* Y3VO6 (Cmc21), gap: HSE06, wavelength: 589, thickness: 500: an independent-particle absorption spectrum (r2SCAN+U, shifted to HSE06's gap) calculated optical absorption edge minus bandgap 0.04 eV, 589 nm refractive index 2.01, birefringence Δn at 589 nm 0.060
* Li23CuNb8O32 (Cm), gap: HSE06, wavelength: 589, thickness: 500: an independent-particle absorption spectrum (r2SCAN, shifted to HSE06's gap) calculated optical absorption edge minus bandgap 0.16 eV, 589 nm refractive index 2.02, birefringence Δn at 589 nm 0.051